Simulation summary

Crystal, Case, Method, Remark, Result
N replacing O near the interface of an amorphous HfO₂ layer on amorphous In₃GaZn₂O₈, "within non-crystalline In₃GaZn₂O₈, 0.5 Å from interface no. 1", HSE, one site in one model; a metastable level; the glass itself may hold the carrier; includes a wider rearrangement of the stack; its depth differs with its charge; this method missed its lab check, (+5/+4) charge transition level above the a-In₃GaZn₂O₈ VBM 2.02 eV; (+4/+3) charge transition level above the a-In₃GaZn₂O₈ VBM 1.47 eV
near-interfacial O_i defect in an a-Al₂O₃/a-In₃GaZn₂O₈ stack, "in a-Al₂O₃, 0.3 Å from interface 1, nearest neighbours 3 Al (q = 0) and 3 Al + 1 In (q = -2)", HSE, one site in one model; one charge is only metastable; the defect moves or rebonds away from this site; its depth differs with its charge; this method missed its lab check, "(0/-1) charge transition level above the a-In₃GaZn₂O₈ VBM 2.36 eV; E_C − E_t (0/-1, a-In₃GaZn₂O₈) -0.09 eV; (0/-1) charge transition level above the a-Al₂O₃ VBM 2.20 eV; E_C − E_t (0/-1, a-Al₂O₃) 3.24 eV"